Simulation summary

## Ru₄ThAs₁₂ (Im3̄)
r²SCAN results
main component Vzz of the EFG tensor at Th: 0.00 ×10²¹ V/m²
main component Vzz of the EFG tensor at Ru: 4.35 ×10²¹ V/m²
quadrupole asymmetry parameter for ruthenium: 0.00
magnitude of the Ru quadrupole coupling constant: 48.4 MHz
highest ν_NQR(Ru): 14.5 MHz
main component Vzz of the EFG tensor at As: -15.6 ×10²¹ V/m²

## InRhTb (P6̄2m)
r²SCAN results
main component Vzz of the EFG tensor at In: -2.36 ×10²¹ V/m²
quadrupole asymmetry parameter for indium: 0.69
magnitude of the In quadrupole coupling constant: 44.0 MHz
highest ν_NQR(In): 7.04 MHz

## Ba5Si3F (I4/mcm)
r²SCAN results
main component Vzz of the EFG tensor at F: 0.26 ×10²¹ V/m²
quadrupole asymmetry parameter for fluorine: 0.00

## AlInMgS₄ (I4̄)
r²SCAN results
main component Vzz of the EFG tensor at S: -8.14 ×10²¹ V/m²
quadrupole asymmetry parameter for sulfur: 0.95
magnitude of the S quadrupole coupling constant: 13.7 MHz
highest ν_NQR(S): 7.78 MHz

## Ru₅MnZr₆ (Immm)
r²SCAN results
main component Vzz of the EFG tensor at Mn: -0.68 ×10²¹ V/m²
quadrupole asymmetry parameter for manganese: 0.49
magnitude of the Mn quadrupole coupling constant: 5.44 MHz
highest ν_NQR(Mn): 1.56 MHz

## Fe5GeB2 (I4/mcm)
r²SCAN results
main component Vzz of the EFG tensor at Ge: 3.11 ×10²¹ V/m²
quadrupole asymmetry parameter for germanium: 0.00
magnitude of the Ge quadrupole coupling constant: 14.8 MHz
highest ν_NQR(Ge): 2.46 MHz
main component Vzz of the EFG tensor at B: 0.23 ×10²¹ V/m²
quadrupole asymmetry parameter for boron: 0.56

## Zr2TeSe (P4mm)
r²SCAN results
main component Vzz of the EFG tensor at Te: 16.2 ×10²¹ V/m²
quadrupole asymmetry parameter for tellurium: 0.00
main component Vzz of the EFG tensor at Se: 1.83 ×10²¹ V/m²
quadrupole asymmetry parameter for selenium: 0.00

## InAg₆Ca₁₂ (Im3̄)
r²SCAN results
main component Vzz of the EFG tensor at Ca: 1.24 ×10²¹ V/m²
quadrupole asymmetry parameter for calcium: 0.63
magnitude of the Ca quadrupole coupling constant: 1.23 MHz
highest ν_NQR(Ca): 0.251 MHz
main component Vzz of the EFG tensor at Ag: 7.31 ×10²¹ V/m²
quadrupole asymmetry parameter for silver: 0.36

## TlZnBe3F9 (P-6c2)
r²SCAN results
main component Vzz of the EFG tensor at Tl: 7.14 ×10²¹ V/m²
quadrupole asymmetry parameter for thallium: 0.00
main component Vzz of the EFG tensor at Zn: -0.22 ×10²¹ V/m²
quadrupole asymmetry parameter for zinc: 0.00
magnitude of the Zn quadrupole coupling constant: 0.639 MHz
highest ν_NQR(Zn): 0.192 MHz

## CdBrCl (R3m)
r²SCAN+rVV10 results
main component Vzz of the EFG tensor at Cd: 1.43 ×10²¹ V/m²
quadrupole asymmetry parameter for cadmium: 0.00
main component Vzz of the EFG tensor at Br: -1.41 ×10²¹ V/m²
quadrupole asymmetry parameter for bromine: 0.00
magnitude of the Br quadrupole coupling constant: 10.5 MHz
highest ν_NQR(Br): 5.24 MHz

## SnAu₂ (Pnma)
r²SCAN results
main component Vzz of the EFG tensor at Sn: -6.13 ×10²¹ V/m²
quadrupole asymmetry parameter for tin: 0.02

## Ag3(AsF6)F2 (C222)
r²SCAN+rVV10 results
main component Vzz of the EFG tensor at As: -3.54 ×10²¹ V/m²
quadrupole asymmetry parameter for arsenic: 0.22
magnitude of the As quadrupole coupling constant: 26.6 MHz
highest ν_NQR(As): 13.4 MHz

## BiSc₂As (P6₃/mmc)
r²SCAN results
main component Vzz of the EFG tensor at Sc: -0.85 ×10²¹ V/m²
quadrupole asymmetry parameter for scandium: 0.00
magnitude of the Sc quadrupole coupling constant: 4.54 MHz
highest ν_NQR(Sc): 0.972 MHz
main component Vzz of the EFG tensor at Bi: -11.2 ×10²¹ V/m²
quadrupole asymmetry parameter for bismuth: 0.00

## Li3Ni4Ge4 (I-43m)
r²SCAN results
main component Vzz of the EFG tensor at Li: -0.17 ×10²¹ V/m²
quadrupole asymmetry parameter for lithium: 0.00
magnitude of the Li quadrupole coupling constant: 0.169 MHz
highest ν_NQR(Li): 0.084 MHz
main component Vzz of the EFG tensor at Ni: -3.20 ×10²¹ V/m²
quadrupole asymmetry parameter for nickel: 0.00

## Ru₄Cu₃CaO₁₂ (Im3̄)
r²SCAN results
main component Vzz of the EFG tensor at Ca: 0.00 ×10²¹ V/m²
main component Vzz of the EFG tensor at Cu: -6.51 ×10²¹ V/m²
quadrupole asymmetry parameter for copper: 0.34
magnitude of the Cu quadrupole coupling constant: 34.6 MHz
highest ν_NQR(Cu): 17.7 MHz
main component Vzz of the EFG tensor at Ru: 0.60 ×10²¹ V/m²

## CdBiF₆ (P3̄1c)
r²SCAN results
main component Vzz of the EFG tensor at F: 13.9 ×10²¹ V/m²
quadrupole asymmetry parameter for fluorine: 0.19

## InAg₅Ba (I4̄m2)
r²SCAN results
main component Vzz of the EFG tensor at Ba: -3.43 ×10²¹ V/m²
quadrupole asymmetry parameter for barium: 0.00
magnitude of the Ba quadrupole coupling constant: 19.6 MHz
highest ν_NQR(Ba): 9.78 MHz
main component Vzz of the EFG tensor at In: -0.85 ×10²¹ V/m²
quadrupole asymmetry parameter for indium: 0.00

## FeBiEu₂O₇ (Imma)
r²SCAN+U results
main component Vzz of the EFG tensor at Bi: 28.4 ×10²¹ V/m²
quadrupole asymmetry parameter for bismuth: 0.39
magnitude of the Bi quadrupole coupling constant: 290 MHz
highest ν_NQR(Bi): 47.7 MHz
main component Vzz of the EFG tensor at Fe: 4.08 ×10²¹ V/m²
quadrupole asymmetry parameter for iron: 0.72

## CeRb₃F₇ (Cm)
r²SCAN results
main component Vzz of the EFG tensor at Ce: 1.49 ×10²¹ V/m²
quadrupole asymmetry parameter for cerium: 0.55

## SnIn₂Y (P4/mmm)
r²SCAN results
main component Vzz of the EFG tensor at Sn: 21.3 ×10²¹ V/m²
quadrupole asymmetry parameter for tin: 0.00

## ordered AgTe₀.₅Se₀.₅ (Cm)
r²SCAN+rVV10 results
main component Vzz of the EFG tensor at Te: 67.6 ×10²¹ V/m²
quadrupole asymmetry parameter for tellurium: 0.12
main component Vzz of the EFG tensor at Se: 33.5 ×10²¹ V/m²
quadrupole asymmetry parameter for selenium: 0.06

## MgV4Ir5 (P4/mmm)
r²SCAN results
main component Vzz of the EFG tensor at Mg: -0.17 ×10²¹ V/m²
quadrupole asymmetry parameter for magnesium: 0.00
magnitude of the Mg quadrupole coupling constant: 0.841 MHz
highest ν_NQR(Mg): 0.252 MHz

## PaScGe₂O₈ (I4̄m2)
r²SCAN results
main component Vzz of the EFG tensor at Sc: 3.13 ×10²¹ V/m²
quadrupole asymmetry parameter for scandium: 0.00
magnitude of the Sc quadrupole coupling constant: 16.7 MHz
highest ν_NQR(Sc): 3.57 MHz
main component Vzz of the EFG tensor at Pa: 19.5 ×10²¹ V/m²
quadrupole asymmetry parameter for protactinium: 0.00

## ZrI₂Br (Cmcm)
r²SCAN+rVV10 results
main component Vzz of the EFG tensor at Zr: -11.4 ×10²¹ V/m²
quadrupole asymmetry parameter for zirconium: 0.11
magnitude of the Zr quadrupole coupling constant: 48.6 MHz
highest ν_NQR(Zr): 14.5 MHz
main component Vzz of the EFG tensor at I: -16.9 ×10²¹ V/m²
quadrupole asymmetry parameter for iodine: 0.92